Simulation summary

[LAK on r²SCAN geometries] amorphous In-Ga-Zn oxide (In:Ga:Zn = 1:1:4), O atom (bonded to 2 In, 1 Ga and 1 Zn; 2.82 Å from the defect) at interstitial H (charge +1; as a hydroxyl; nearest metals Ga at 2.4 Å, Zn at 2.6 Å, In at 2.6 Å, Ga at 3.1 Å and Ga at 3.5 Å) (remark: such values missed their lab check; a learned potential made the glass): ¹⁷O C_Q = 3.24 MHz
[transition-state theory on optB88-vdW//r²SCAN+rVV10] amorphous HfO2 with 6.7 OH per nm², reaction O-H* + WCl5 → O-WCl4* + HCl, 1.19 nm² cell, gas at 10 Pa (remark: r2SCAN+rVV10 missed its lab check on sticking probabilities; a higher saddle may lie on the way; includes a rearrangement of the surface; one patch of a glass that a learned potential made; other bonds change too; the saddle may be that of another motion; with estimated vibrations): log10 of the net rate per site in s⁻¹ at 150 °C, ignoring competing reactions = 2.1, log10 of the net rate per site in s⁻¹ at 250 °C, ignoring competing reactions = 3.9, log10 of the net rate per site in s⁻¹ at 350 °C, ignoring competing reactions = 4.0, log10 of the net rate per site in s⁻¹ at 450 °C, ignoring competing reactions = 4.0